cubic perovskite BaMoO3, As(O) defect, on 1 of 24 sublattice sites | MS1 | density of states N(E) averaged over approximately E_F ± 0.4 eV: 0.382 states/eV per atom
CrCo4Rh4 in Cm, no. 8 | MS-PBEl | density of states N(E) averaged over approximately E_F ± 0.4 eV: 1.116 states/eV per atom | spin polarization near E_F: -7.73 % | largest atomic spin magnetic moment: 1.930 Bohr magnetons
MoGeSi in P4/nmm, no. 129 | r2SCAN | density of states N(E) averaged over approximately E_F ± 0.4 eV: 0.124 states/eV per atom
La2Ir4RhGe3 in P-4m2, no. 115, neutral La(Ir) defect (site 3 of 3), 30-site supercell | r2SCAN+SOC | density of states N(E) averaged over approximately E_F ± 0.4 eV: 0.535 states/eV per atom
Nb6C5N in P-31m, neutral N-on-C antisite (site 3 of 3), 36-atom cell | r2SCAN | density of states N(E) averaged over approximately E_F ± 0.4 eV: 0.397 states/eV per atom
Ta2MoAlN2 in P4/nmm, no. 129, neutral C(i) defect, 48-site supercell | HSE06 | density of states N(E) averaged over approximately E_F ± 0.4 eV: 0.265 states/eV per atom
Ta2PdS6 in C2/m, C substituting for S (site 3 of 3), 1 in 18 | HSEsol | density of states N(E) averaged over approximately E_F ± 0.4 eV: 0.174 states/eV per atom
Fe4Rh4Ni5 in P-1, no. 2, neutral V(Ni) defect (next to 5 Fe, 4 Ni and 3 Rh), 26-site supercell | r2SCAN | density of states N(E) averaged over approximately E_F ± 0.4 eV: 0.722 states/eV per atom | spin polarization near E_F: -35.47 % | total magnetic moment per cell: 38.25 Bohr magnetons | largest atomic spin magnetic moment: 3.286 Bohr magnetons
TiCrIr6 in P4/mmm, no. 123, neutral V(Ti) defect, 32-site supercell | r2SCAN | density of states N(E) averaged over approximately E_F ± 0.4 eV: 0.835 states/eV per atom | spin polarization near E_F: 19.56 % | total magnetic moment per cell: 3.272 Bohr magnetons | largest atomic spin magnetic moment: 2.255 Bohr magnetons
Au5Ag in Amm2, no. 38, neutral H(i) defect, 36-site supercell | LDA | density of states N(E) averaged over approximately E_F ± 0.4 eV: 0.284 states/eV per atom
Sc3RuPt2 in P4/mmm, no. 123 | PBEsol | density of states N(E) averaged over approximately E_F ± 0.4 eV: 0.442 states/eV per atom
Co7Ni2 in P-31m, no. 162, neutral V(Ni) defect, 27-site supercell | r2SCAN | density of states N(E) averaged over approximately E_F ± 0.4 eV: 0.913 states/eV per atom | spin polarization near E_F: -67.41 % | total magnetic moment per cell: 42.56 Bohr magnetons | largest atomic spin magnetic moment: 2.074 Bohr magnetons
mitrofanovite Pt3Te4 in R-3m, Ir substituting for Pt (next to 3 Pt and 3 Te), 16.7% Ir | MS-B86bl | density of states N(E) averaged over approximately E_F ± 0.4 eV: 0.381 states/eV per atom
Y2Hf2N3 in C2/m, no. 12 | HISS | density of states N(E) averaged over approximately E_F ± 0.4 eV: 0.270 states/eV per atom
Ti5TaAl6 in Cmmm, no. 65 | r2SCAN+SOC | density of states N(E) averaged over approximately E_F ± 0.4 eV: 0.708 states/eV per atom
TiAl3-type VPd3 | PBEsol | density of states N(E) averaged over approximately E_F ± 0.4 eV: 0.896 states/eV per atom | spin polarization near E_F: 14.51 % | largest atomic spin magnetic moment: 0.337 Bohr magnetons
BaSrAu2Sn2 in Imm2, no. 44 | PBEsol | density of states N(E) averaged over approximately E_F ± 0.4 eV: 0.750 states/eV per atom
SrCa3Pd4 in P4/mmm, no. 123 | r2SCAN | density of states N(E) averaged over approximately E_F ± 0.4 eV: 0.349 states/eV per atom
Mg3Y3PtCuZn in P3, neutral Y-on-Mg antisite, 27-atom cell | r2SCAN+SOC | density of states N(E) averaged over approximately E_F ± 0.4 eV: 0.714 states/eV per atom
Sc4PdGa3 in Pmm2, no. 25, neutral V(Sc) defect (next to 3 Ga and 4 Pd), 32-site supercell | r2SCAN+SOC | density of states N(E) averaged over approximately E_F ± 0.4 eV: 0.706 states/eV per atom
BaRh6Si4 in P-6m2, Ga substituting for Si (9-fold site), 1 in 12 | HSE06 | density of states N(E) averaged over approximately E_F ± 0.4 eV: 0.263 states/eV per atom
CrIr2Rh in Ama2, no. 40, Ru(Rh) defect, on 1 of 8 sublattice sites | PBEsol | density of states N(E) averaged over approximately E_F ± 0.4 eV: 0.888 states/eV per atom | total magnetic moment per cell: 0.004 Bohr magnetons | largest atomic spin magnetic moment: 0.001 Bohr magnetons
Ti3B4 in C2/m, no. 12, Ag(Ti) defect (7-fold site), on 1 of 15 sublattice sites | r2SCAN | density of states N(E) averaged over approximately E_F ± 0.4 eV: 0.348 states/eV per atom
Ca2Cu3ZnGa4 in P-4m2, neutral Ga-on-Cu antisite (4-fold site), 30-atom cell | HSE06 | density of states N(E) averaged over approximately E_F ± 0.4 eV: 0.321 states/eV per atom
PbSnRu2O6 in R3, no. 146 | r2SCAN | density of states N(E) averaged over approximately E_F ± 0.4 eV: 0.424 states/eV per atom | spin polarization near E_F: -73.84 % | largest atomic spin magnetic moment: 0.723 Bohr magnetons
Hf2TaS4Se2 in P-3m1, no. 164 | r2SCAN+rVV10+SOC | density of states N(E) averaged over approximately E_F ± 0.4 eV: 0.256 states/eV per atom
Nb3Se2 in I4/mmm, no. 139 | vdW-DF-C09 | density of states N(E) averaged over approximately E_F ± 0.4 eV: 0.518 states/eV per atom
Nb3W4 in R3, no. 146, neutral V(W) defect (site 2 of 2), 35-site supercell | r2SCAN | density of states N(E) averaged over approximately E_F ± 0.4 eV: 0.676 states/eV per atom
Nb5Si3 in Fmmm, no. 69, Pt(Nb) defect (11-fold site), on 1 of 20 sublattice sites | r2SCAN+SOC | density of states N(E) averaged over approximately E_F ± 0.4 eV: 0.402 states/eV per atom
CoCuAl in I4mm, no. 107 | PBEsol | density of states N(E) averaged over approximately E_F ± 0.4 eV: 0.720 states/eV per atom
Mn2Zn5Ga in Pbam, In substituting for Ga, 1 in 4 | HSE06 | density of states N(E) averaged over approximately E_F ± 0.4 eV: 0.305 states/eV per atom | spin polarization near E_F: -34.74 % | total magnetic moment per cell: 26.84 Bohr magnetons | largest atomic spin magnetic moment: 3.834 Bohr magnetons
BaPtGaSn2 in I4mm, no. 107 | vdW-DF | density of states N(E) averaged over approximately E_F ± 0.4 eV: 0.372 states/eV per atom